Calculated properties

Compound	Case	Functional	Remark	⁷¹Ga quadrupolar coupling constant C_Q [MHz]	Quadrupole asymmetry parameter η
Ga2O3 with an amorphous structure	Ga atom (bonded to 4 O; 3.38 Å from the defect) at an O vacancy (charge 0; the missing O was bonded to 3 Ga; nearest metals Ga at 1.5 Å, Ga at 1.6 Å, Ga at 2.1 Å, Ga at 3.2 Å and Ga at 3.4 Å)	r²SCAN	such values missed their lab check; a learned potential made the glass	19.8	0.39